Simulation summary

Compound	Space group	System	Functional	Remark	Result
the reaction BC* → B* + C* on Si-terminated MnP-type RhSi(011) (axes b < a < c)	-	-	optB88-vdW//rev-vdW-DF2	the same calculation in rev-vdW-DF2 missed its lab check; only an estimate, as no saddle converged	activation energy from the adsorbed reactant 1.95 eV
e + SiFCl2I → Cl + SiFClI+ + 2e (dissociative ionization, gas phase)	-	-	PBE0-D3(BJ)//ωB97X-D3(BJ)	not checked against measurements	reaction threshold energy from thermochemistry at 0 K 12.46 eV
the reaction CH2NH2* → CH2* + NH2* on Ru/Si-terminated CsCl-type RuSi(110)	-	-	r2SCAN+rVV10//rev-vdW-DF2	not checked against measurements	surface reaction energy ΔE, each adsorbate in its own cell 0.23 eV
(101) face of alpha-cristobalite SiO2 with 2.4 O-bound trimethylsilyl groups and 2.4 OH groups per square nanometre	-	C atom (in C4H8O; bonded to H, O and C, and to C of the surface) of reacted butanal (turned into C5H11O (with CH3 from the slab, on Si)), θ = 0.61 nm⁻²	r2SCAN ΔSCF on r2SCAN+rVV10 geometries	not checked against measurements; one of several forms of this termination; other products may be lower	core-level C 1s binding-energy shift (relative to C bonded to H, O and C in gaseous butanal) -2.57 eV; initial-state part of the C 1s shift (relative to C bonded to H, O and C in gaseous butanal) -1.09 eV; final-state (screening) part of the C 1s shift (relative to C bonded to H, O and C in gaseous butanal) -1.48 eV
gaseous MgF2	-	name: magnesium difluoride	ωB97M-V without VV10//ωB97X-D3(BJ)	-	dipole moment 0.00 D
IrSi	Pnma, orthorhombic	Si excess of 0.2 at.%	r2SCAN + dilute-defect thermodynamics	this method missed its lab check on diffusion in compounds; the perfect crystal would probably distort at 0 K; a lower path may exist; the crystal distorts easily, so it may depend on the cell; may not be converged with the cell's size	effective activation energy for Ir vacancy-mediated diffusion along the a axis at 300 °C (formation + migration) 3.16 eV; effective activation energy for Si vacancy-mediated diffusion along the a axis at 300 °C (formation + migration) 5.09 eV; apparent a-axis diffusion activation energy at 300 °C, Ir antisite–vacancy complex mechanism, formation plus migration 9.88 eV; apparent a-axis diffusion activation energy at 300 °C, Si antisite–vacancy complex mechanism, formation plus migration 3.49 eV; effective Ea of diffusion by the divacancy mechanism at 300 °C, a direction, sum of formation and migration energies 5.15 eV; apparent activation energy of a-axis diffusion by the Ir interstitial mechanism at 300 °C, including defect formation and migration 5.81 eV
α-AlF3(01-12) at its sixfold-coordinated site	-	ligand transfer F* + SiCl4 → Cl* + SiFCl3, which hands Cl to a top Al atom (originally bonded to 6 F), in-plane supercell area: 1.92 nm2	rev-vdW-DF2//r2SCAN+rVV10	not checked against measurements	reactant adsorption energy before reaction (negative means binding) -0.52 eV; energy change of reaction, separated reactants to products after desorption -0.13 eV; energy change from the separated reactants to the products as adsorbed, desorption not included -0.99 eV; desorption energy (E_des) of the gas-phase product 0.85 eV
HfCp2Me2 adsorbed on Co(0001), with a full layer of H in fcc hollows	-	coverage 1.19 per nm², intact	vdW-DF2	not checked against measurements	adsorption energy, negative when adsorption is favourable -0.62 eV